Simulation summary

According to r2SCAN+rVV10, polar orthorhombic (Pca21) HfO2 with Gd on 12.5% of the cation sites and compensating vacancies on 3.12% of the O sites (stress-free, one quasi-random Hf28Gd4O62 cell) has an average QTAIM atomic charge of Gd of 2.21 e, an average QTAIM atomic charge of Hf of 2.72 e and an average QTAIM atomic charge of O of -1.37 e. At the r2SCAN+rVV10 level, Gd-substituted Pbca Hf0.5Zr0.5O2 (antipolar orthorhombic), Gd/(all cations) = 6.25%, compensating O vacancy site fraction = 1.56% (in-plane cell vectors of the polar phase's (111) plane scaled by +2% biaxial strain, own orientation of lowest energy, one special quasi-random Hf15Zr15Gd2O63 cell) shows an average QTAIM atomic charge of Gd of 2.21 e, an average QTAIM atomic charge of Hf of 2.73 e, an average QTAIM atomic charge of Zr of 2.69 e and an average QTAIM atomic charge of O of -1.36 e. According to r2SCAN+rVV10, vacancy-compensated Gd-doped Pca2₁ ZrO2, Gd on 6.25% of cation sites and vacancies on 1.56% of O sites ((001) film, +3% biaxial strain, one Zr30Gd2O63 SQS) has an average QTAIM atomic charge of Gd of 2.22 e, an average QTAIM atomic charge of Zr of 2.69 e and an average QTAIM atomic charge of O of -1.35 e. At the r2SCAN+rVV10 level, polar orthorhombic (Pca21) HfO2 with Gd on 6.25% of the cation sites and compensating vacancies on 1.56% of the O sites ((001) film at +3% biaxial strain, one quasi-random Hf30Gd2O63 cell) shows an average QTAIM atomic charge of Gd of 2.21 e, an average QTAIM atomic charge of Hf of 2.73 e and an average QTAIM atomic charge of O of -1.37 e. At the r2SCAN+rVV10 level, Gd-doped tetragonal (P42/nmc) HfO2 with Gd on 12.5% of cation sites and compensating vacancies on 3.12% of O sites (in-plane cell vectors of the polar phase's (111) plane scaled by +2% biaxial strain, own orientation of lowest energy, one special quasi-random Hf28Gd4O62 cell) (remark: the tetragonal cell is distorted, and is tetragonal only on average) shows an average QTAIM atomic charge of Gd of 2.23 e, an average QTAIM atomic charge of Hf of 2.73 e and an average QTAIM atomic charge of O of -1.38 e.